Relaxed structures from a DFT study of Cd on Ga's site next to interstitial Be in GaN (P63mc)

They can include metastable forms and reference structures, such as a clean host or a free molecule. Learned potentials proposed many of the starting structures, and made any amorphous part.

A periodic cell (BeCdGa77N78, charge +1), relaxed in HSE06:
157
Lattice="11.1469 -2.7582 5.178 -1.5924 -8.2745 10.356 6.3697 -5.5163 -10.356" pbc="T T T"
N 7.964 -6.411 -8.426
Ga 6.369 -7.343 -7.78
N 9.542 -7.352 -5.822
N 12.702 -7.398 -5.815
N 6.37 -7.342 -5.832
N 4.766 -4.593 -5.8
Ga 6.378 -9.179 -5.217
Ga 4.776 -6.431 -5.185
Ga 7.958 -6.435 -5.175
Ga 11.136 -6.445 -5.173
N 6.385 -9.18 -3.258
N 9.573 -9.186 -3.238
N 12.739 -9.2 -3.223
N 15.919 -9.187 -3.225
N 4.788 -6.426 -3.245
N 7.963 -6.435 -3.224
N 11.141 -6.44 -3.221
N 3.178 -3.686 -3.213
N 6.371 -3.681 -3.212
Ga 4.779 -10.11 -2.687
Ga 7.995 -10.093 -2.693
Ga 11.157 -10.119 -2.596
Ga 14.331 -10.116 -2.587
Ga 12.732 -7.359 -2.588
Ga 15.893 -7.359 -2.559
Ga 6.365 -7.341 -2.604
Ga 9.552 -7.347 -2.593
Ga 4.777 -4.594 -2.582
Ga 7.963 -4.594 -2.585
Be 6.477 -11.091 -0.908
N 6.419 -12.741 -0.654
N 5.096 -10.294 -0.738
N 7.878 -10.217 -0.654
N 3.195 -7.154 -0.709
N 11.125 -10.124 -0.646
N 14.325 -10.111 -0.635
N 9.53 -7.385 -0.638
N 12.727 -7.361 -0.638
N 6.364 -7.308 -0.643
N 7.972 -4.594 -0.635
N 11.138 -4.613 -0.637
N 4.791 -4.537 -0.635
N 3.187 -1.805 -0.64
Ga 11.195 -11.957 -0.002
Ga 14.342 -11.945 0
Cd 3.202 -9.198 -0.012
Ga 9.552 -9.211 -0.003
Ga 12.727 -9.192 -0.008
Ga 4.761 -6.366 0.001
Ga 7.97 -6.413 0.007
Ga 11.136 -6.449 -0.002
Ga 14.316 -6.445 0.017
Ga 3.178 -3.66 -0.007
Ga 6.387 -3.666 0.002
Ga 1.603 -0.905 -0.011
Ga 8.165 -12.068 0.142
Ga 4.646 -12.025 0.098
Ga 6.37 -9.041 0.101
N 11.136 -11.949 1.936
N 9.536 -9.206 1.938
N 12.717 -9.187 1.932
N 11.134 -6.44 1.95
N 3.184 -3.666 1.947
N 9.561 -14.71 1.955
N 4.765 -11.956 1.994
N 7.982 -11.964 2.016
N 14.327 -11.945 1.968
N 6.369 -9.183 1.998
N 1.597 -6.432 1.952
N 4.776 -6.428 1.956
N 7.957 -6.439 1.956
N 6.372 -3.681 1.952
N 9.552 -3.681 1.951
N 3.195 -9.203 2.153
Ga 6.365 -12.875 2.621
Ga 9.59 -12.891 2.643
Ga 12.716 -12.892 2.578
Ga 7.967 -10.107 2.625
Ga 11.147 -10.118 2.59
Ga 14.327 -10.071 2.574
Ga 3.187 -7.351 2.612
Ga 9.547 -7.359 2.588
Ga 12.729 -7.356 2.594
Ga 6.361 -7.327 2.623
Ga 1.594 -4.594 2.574
Ga 4.775 -4.591 2.586
Ga 7.959 -4.597 2.589
Ga 11.133 -4.606 2.584
Ga 3.186 -1.832 2.583
Ga 6.374 -1.849 2.594
Ga 4.773 -10.111 2.659
N 14.289 -15.645 4.532
N 12.578 -12.978 4.472
N 11.149 -10.112 4.54
N 9.557 -7.349 4.539
N 12.72 -7.312 4.542
N 1.596 -4.595 4.534
N 4.771 -4.608 4.539
N 7.956 -4.608 4.541
N 11.151 -4.553 4.539
N 6.359 -12.871 4.555
N 9.525 -12.877 4.57
N 1.578 -10.131 4.574
N 4.797 -10.124 4.595
N 7.966 -10.108 4.56
N 6.368 -7.354 4.561
N 3.188 -7.347 4.57
Ga 12.673 -14.73 5.18
Ga 4.769 -11.959 5.202
Ga 7.95 -11.951 5.192
Ga 11.134 -11.961 5.182
Ga 3.181 -9.2 5.167
Ga 6.376 -9.191 5.202
Ga 9.567 -9.19 5.185
Ga 12.739 -9.163 5.169
Ga 1.595 -6.437 5.153
Ga 4.774 -6.437 5.189
Ga 7.963 -6.441 5.183
Ga 11.141 -6.412 5.176
Ga 3.191 -3.673 5.151
Ga 6.358 -3.699 5.18
Ga 9.53 -3.691 5.182
N 12.728 -14.716 7.134
N 7.96 -11.953 7.137
N 11.149 -11.957 7.138
N 3.185 -9.199 7.129
N 6.378 -9.19 7.146
N 9.563 -9.191 7.135
N 1.594 -6.437 7.122
N 4.783 -6.438 7.14
N 7.968 -6.434 7.132
N 11.147 -6.422 7.128
Ga -0.001 -7.394 7.665
Ga 3.197 -7.367 7.748
Ga 9.555 -12.873 7.763
Ga 12.736 -12.878 7.796
Ga 1.603 -10.123 7.76
Ga 4.783 -10.115 7.761
Ga 7.97 -10.115 7.763
Ga 11.158 -10.118 7.758
Ga 6.382 -7.355 7.769
Ga 9.559 -7.351 7.762
N 4.801 -10.115 9.712
N 7.971 -10.12 9.711
N 11.152 -10.125 9.719
N 3.259 -7.397 9.706
N 6.397 -7.356 9.72
N 9.562 -7.351 9.719
Ga 11.14 -11.971 10.343
Ga 6.385 -9.199 10.344
Ga 9.557 -9.201 10.32
Ga 7.968 -11.952 10.353
Ga 3.221 -9.231 10.361
N 11.143 -11.975 12.309
N 6.369 -9.21 12.287
N 9.553 -9.21 12.279
Ga 7.952 -10.117 12.927

A periodic cell (BeCdGa77N78, charge +1), relaxed in DD-r2SCAN (18.4% exact exchange):
157
Lattice="11.0986 -2.7462 5.1569 -1.5855 -8.2385 10.3138 6.342 -5.4924 -10.3138" pbc="T T T"
N 7.93 -6.383 -8.393
Ga 6.341 -7.31 -7.749
N 12.646 -7.366 -5.793
N 6.342 -7.309 -5.81
N 9.5 -7.319 -5.8
N 4.745 -4.572 -5.778
Ga 6.35 -9.138 -5.196
Ga 4.755 -6.403 -5.165
Ga 7.924 -6.406 -5.155
Ga 11.087 -6.416 -5.153
N 12.685 -9.16 -3.211
N 6.358 -9.14 -3.245
N 9.533 -9.145 -3.227
N 15.85 -9.146 -3.214
N 4.768 -6.398 -3.233
N 7.928 -6.406 -3.212
N 11.093 -6.411 -3.21
N 3.164 -3.67 -3.201
N 6.343 -3.665 -3.2
Ga 4.757 -10.065 -2.677
Ga 7.963 -10.048 -2.683
Ga 11.109 -10.075 -2.586
Ga 14.269 -10.071 -2.577
Ga 6.338 -7.309 -2.594
Ga 9.511 -7.314 -2.583
Ga 12.677 -7.327 -2.578
Ga 4.757 -4.574 -2.572
Ga 7.929 -4.574 -2.575
Ga 15.824 -7.326 -2.549
Be 6.449 -11.042 -0.904
N 6.391 -12.688 -0.653
N 5.073 -10.248 -0.736
N 7.847 -10.171 -0.653
N 3.181 -7.118 -0.709
N 11.077 -10.08 -0.645
N 14.263 -10.066 -0.634
N 9.488 -7.353 -0.637
N 6.336 -7.276 -0.642
N 12.671 -7.328 -0.637
N 7.937 -4.573 -0.633
N 11.09 -4.592 -0.636
N 4.771 -4.516 -0.633
N 3.173 -1.796 -0.639
Ga 11.146 -11.905 -0.004
Ga 14.28 -11.892 0
Cd 3.19 -9.158 -0.015
Ga 9.51 -9.171 -0.004
Ga 12.671 -9.152 -0.009
Ga 7.935 -6.384 0.006
Ga 11.088 -6.421 -0.003
Ga 14.254 -6.417 0.016
Ga 4.74 -6.336 0
Ga 3.163 -3.643 -0.008
Ga 6.36 -3.649 0.001
Ga 1.596 -0.9 -0.012
Ga 4.625 -11.973 0.096
Ga 8.131 -12.016 0.14
Ga 6.342 -9 0.099
N 9.519 -14.645 1.945
N 11.087 -11.896 1.926
N 9.495 -9.165 1.928
N 12.661 -9.146 1.922
N 1.59 -6.403 1.943
N 4.756 -6.4 1.946
N 7.922 -6.41 1.946
N 11.085 -6.411 1.941
N 6.344 -3.665 1.943
N 9.511 -3.664 1.942
N 3.17 -3.649 1.938
N 4.744 -11.904 1.985
N 7.947 -11.911 2.006
N 14.264 -11.892 1.959
N 6.341 -9.143 1.988
N 3.181 -9.162 2.146
Ga 6.337 -12.819 2.61
Ga 9.548 -12.834 2.632
Ga 12.659 -12.835 2.566
Ga 4.753 -10.067 2.648
Ga 7.932 -10.063 2.614
Ga 11.099 -10.073 2.578
Ga 14.264 -10.026 2.562
Ga 3.173 -7.318 2.601
Ga 6.333 -7.295 2.611
Ga 9.506 -7.327 2.577
Ga 12.673 -7.324 2.583
Ga 1.587 -4.573 2.563
Ga 4.754 -4.57 2.574
Ga 7.924 -4.577 2.577
Ga 11.084 -4.586 2.573
Ga 3.172 -1.823 2.571
Ga 6.346 -1.841 2.582
N 14.227 -15.576 4.512
N 12.519 -12.923 4.451
N 6.331 -12.814 4.535
N 9.483 -12.82 4.55
N 7.932 -10.064 4.54
N 11.1 -10.067 4.52
N 6.34 -7.322 4.541
N 9.515 -7.316 4.52
N 12.664 -7.279 4.522
N 1.589 -4.574 4.515
N 4.75 -4.588 4.519
N 7.921 -4.587 4.521
N 11.102 -4.533 4.519
N 1.571 -10.087 4.554
N 4.776 -10.08 4.575
N 3.174 -7.314 4.551
Ga 3.167 -9.159 5.144
Ga 12.683 -9.122 5.147
Ga 1.588 -6.409 5.132
Ga 3.178 -3.657 5.129
Ga 12.617 -14.666 5.157
Ga 4.748 -11.907 5.18
Ga 7.915 -11.898 5.17
Ga 11.085 -11.908 5.161
Ga 6.349 -9.15 5.181
Ga 9.525 -9.149 5.164
Ga 4.754 -6.409 5.167
Ga 7.929 -6.413 5.161
Ga 11.092 -6.383 5.154
Ga 6.33 -3.683 5.158
Ga 9.488 -3.674 5.16
N 12.673 -14.651 7.103
N 7.925 -11.9 7.107
N 11.1 -11.904 7.108
N 3.171 -9.158 7.099
N 9.521 -9.15 7.105
N 6.35 -9.15 7.116
N 1.587 -6.409 7.093
N 4.762 -6.41 7.11
N 7.933 -6.406 7.102
N 11.098 -6.393 7.098
Ga -0.001 -7.364 7.633
Ga 9.513 -12.816 7.731
Ga 1.596 -10.079 7.728
Ga 4.762 -10.071 7.728
Ga 7.935 -10.07 7.731
Ga 11.109 -10.073 7.726
Ga 3.183 -7.335 7.716
Ga 6.354 -7.322 7.737
Ga 9.518 -7.318 7.73
Ga 12.68 -12.822 7.763
N 4.78 -10.07 9.671
N 7.936 -10.075 9.67
N 11.104 -10.081 9.679
N 3.245 -7.365 9.665
N 6.37 -7.323 9.679
N 9.52 -7.319 9.679
Ga 7.933 -11.9 10.31
Ga 11.091 -11.919 10.3
Ga 3.207 -9.191 10.318
Ga 6.358 -9.158 10.301
Ga 9.515 -9.16 10.278
N 6.341 -9.17 12.235
N 9.512 -9.169 12.229
N 11.094 -11.924 12.257
Ga 7.917 -10.073 12.873

A periodic cell (BeCdGa77N78, charge +1), relaxed in r2SCAN:
157
Lattice="11.1433 -2.7573 5.1844 -1.5919 -8.2718 10.3687 6.3676 -5.5145 -10.3687" pbc="T T T"
N 7.962 -6.409 -8.438
Ga 6.367 -7.34 -7.79
N 12.697 -7.395 -5.824
N 6.368 -7.338 -5.842
N 9.539 -7.349 -5.832
N 4.764 -4.59 -5.809
Ga 6.376 -9.175 -5.223
Ga 4.774 -6.428 -5.192
Ga 7.955 -6.432 -5.182
Ga 11.132 -6.442 -5.18
N 6.383 -9.176 -3.264
N 4.787 -6.423 -3.252
N 9.571 -9.182 -3.245
N 12.735 -9.197 -3.229
N 15.913 -9.183 -3.231
N 7.96 -6.432 -3.231
N 11.138 -6.437 -3.228
N 3.177 -3.685 -3.218
N 6.368 -3.68 -3.218
Ga 4.777 -10.106 -2.69
Ga 7.994 -10.089 -2.695
Ga 11.153 -10.116 -2.598
Ga 14.326 -10.112 -2.59
Ga 12.727 -7.356 -2.591
Ga 15.887 -7.356 -2.561
Ga 6.363 -7.338 -2.608
Ga 9.549 -7.344 -2.596
Ga 4.776 -4.592 -2.585
Ga 7.961 -4.592 -2.588
Be 6.477 -11.088 -0.906
N 6.417 -12.741 -0.656
N 5.094 -10.29 -0.742
N 7.88 -10.211 -0.657
N 3.194 -7.147 -0.714
N 11.122 -10.12 -0.649
N 14.321 -10.106 -0.638
N 9.527 -7.382 -0.641
N 12.722 -7.357 -0.641
N 6.362 -7.303 -0.647
N 7.969 -4.591 -0.638
N 11.134 -4.611 -0.64
N 4.79 -4.534 -0.638
N 3.186 -1.804 -0.643
Ga 11.192 -11.952 -0.002
Ga 14.338 -11.94 0
Cd 3.204 -9.196 -0.013
Ga 9.548 -9.208 -0.003
Ga 12.723 -9.188 -0.008
Ga 4.759 -6.362 0.001
Ga 7.968 -6.41 0.007
Ga 11.133 -6.447 -0.002
Ga 14.311 -6.443 0.017
Ga 3.176 -3.658 -0.007
Ga 6.386 -3.664 0.002
Ga 1.602 -0.903 -0.011
Ga 8.167 -12.067 0.144
Ga 4.641 -12.021 0.098
Ga 6.366 -9.034 0.102
N 11.132 -11.944 1.936
N 9.534 -9.202 1.938
N 12.712 -9.183 1.932
N 3.183 -3.664 1.947
N 9.558 -14.705 1.955
N 4.763 -11.952 1.995
N 7.979 -11.96 2.017
N 14.321 -11.94 1.969
N 6.366 -9.179 1.999
N 1.596 -6.429 1.952
N 4.774 -6.426 1.956
N 7.954 -6.436 1.956
N 11.13 -6.437 1.95
N 6.37 -3.679 1.953
N 9.549 -3.679 1.951
N 3.194 -9.199 2.157
Ga 6.362 -12.871 2.624
Ga 9.587 -12.886 2.647
Ga 12.711 -12.887 2.581
Ga 7.965 -10.103 2.628
Ga 11.144 -10.114 2.593
Ga 14.322 -10.067 2.577
Ga 9.544 -7.356 2.591
Ga 12.724 -7.353 2.597
Ga 3.185 -7.348 2.615
Ga 6.358 -7.324 2.626
Ga 1.593 -4.591 2.577
Ga 4.773 -4.589 2.589
Ga 7.956 -4.595 2.592
Ga 11.129 -4.604 2.588
Ga 3.185 -1.831 2.586
Ga 6.372 -1.848 2.597
Ga 4.772 -10.107 2.662
N 14.282 -15.639 4.535
N 12.57 -12.975 4.474
N 11.145 -10.108 4.543
N 9.554 -7.346 4.543
N 12.715 -7.309 4.545
N 1.595 -4.593 4.537
N 4.769 -4.607 4.543
N 7.953 -4.606 4.544
N 11.147 -4.551 4.542
N 6.356 -12.866 4.558
N 9.522 -12.872 4.573
N 1.578 -10.128 4.577
N 4.795 -10.121 4.598
N 7.964 -10.104 4.563
N 6.366 -7.351 4.565
N 3.186 -7.344 4.574
Ga 12.668 -14.724 5.186
Ga 4.768 -11.955 5.209
Ga 11.13 -11.956 5.189
Ga 7.947 -11.946 5.198
Ga 3.179 -9.196 5.173
Ga 6.374 -9.187 5.209
Ga 9.564 -9.186 5.191
Ga 12.734 -9.159 5.176
Ga 1.595 -6.434 5.16
Ga 4.773 -6.434 5.196
Ga 7.961 -6.438 5.19
Ga 11.137 -6.409 5.182
Ga 3.19 -3.672 5.157
Ga 6.355 -3.698 5.187
Ga 9.526 -3.69 5.189
N 12.724 -14.71 7.14
N 11.145 -11.952 7.144
N 7.957 -11.948 7.143
N 3.184 -9.196 7.136
N 9.559 -9.187 7.141
N 1.594 -6.435 7.128
N 4.781 -6.436 7.147
N 7.965 -6.431 7.139
N 11.143 -6.419 7.134
N 6.376 -9.187 7.152
Ga -0.001 -7.392 7.676
Ga 9.551 -12.868 7.773
Ga 12.731 -12.873 7.805
Ga 1.603 -10.119 7.77
Ga 4.782 -10.111 7.771
Ga 7.967 -10.111 7.772
Ga 11.154 -10.114 7.767
Ga 3.196 -7.364 7.757
Ga 6.38 -7.352 7.779
Ga 9.556 -7.348 7.771
N 4.8 -10.111 9.721
N 7.968 -10.116 9.72
N 11.149 -10.121 9.728
N 3.26 -7.396 9.715
N 6.396 -7.353 9.73
N 9.559 -7.349 9.729
Ga 9.554 -9.197 10.333
Ga 11.136 -11.967 10.356
Ga 7.965 -11.948 10.365
Ga 3.22 -9.229 10.374
Ga 6.384 -9.195 10.357
N 11.139 -11.972 12.321
N 6.367 -9.207 12.3
N 9.549 -9.206 12.292
Ga 7.949 -10.113 12.942
